Simulation summary

| compound | case | method | remark | ΔE_seg from a substitutional site in bulk RuAl (negative = attractive) [eV] |
|---|---|---|---|---|
| titanium on Ru sites in the RuAl(110) / Si-terminated 3C-SiC(111) coincidence interface | on the most open Ru position, 1 solute per 1.64 nm², 13:20 surface-cell ratio, 16.1° in-plane rotation, SiC under 0.8% and -1.3% strain | r²SCAN | not checked against measurements; an idealized interface, with no sites tried inside the SiC; the host has moments that may be an artifact | -0.06 |